Calculated properties

compound; symmetry; theory; result
CoMn2Mo; No. 225; r2SCAN meta-GGA; "Im ε_inter at ħω = 3 eV 32; Im ε_inter at ħω = 5 eV 9.8"
Zr6C2O; Pnnm; r2SCAN meta-GGA; "Im ε_inter at ħω = 0.5 eV 61; Im ε_inter at ħω = 0.75 eV 46; Im ε_inter at ħω = 1 eV 32; Im ε_inter at ħω = 1.25 eV 27; Im ε_inter at ħω = 1.5 eV 19; Im ε_inter at ħω = 2 eV 13"